DFT results

Formula & System & Method & Remark & per-atom atomization energy of the supported cluster, to free atoms and the bare surface [eV] \\
\hline
W_6 on clean rutile TiO$_2$(110) & most stable configuration found, no reaction with the surface & HSE06+D3(BJ)//r²SCAN+rVV10 & the same calculation in r2SCAN+rVV10 missed its lab check; the program warned about an electronic state; depends on the slab's thickness & 5.66 \\